orthorhombic CaLaRhCo intermetallic (#38) | MACE-MPA-0 (machine-learned potential) (remark: doubtful: it relaxed to a cell whose proportions differ from the given one's by over 8%) | mean atomic volume 24 Å3/atom
tetragonal ordered NbTiGe0.5Si0.5 (#99) | r2SCAN | minimum optical phonon frequency ω_min at the Γ point (imaginary modes negative) 104.1 1/cm
orthorhombic Y2PdSn intermetallic (#38) | OFR2 | formation energy per atom -0.8 eV/atom
full-Heusler MnCo2Al, +1.6% equibiaxial strain in (001) | r2SCAN-L | magnetic moment per atom 1.0 μB per atom [measured: unstrained MnCo2Al (L2_1 Heusler, Fm-3m): saturation moment per atom 1.01 μB]